DFT results

crystal & space group & case & functional & calculated band gap [eV] \\
\hline
trigonal Au$_2$Cu$_7$Sn$_3$ & P3m1, #156 & at the lattice parameters of Ni$_2$Cu$_7$Sn$_3$ & DFT-r2SCAN & 0.0 \\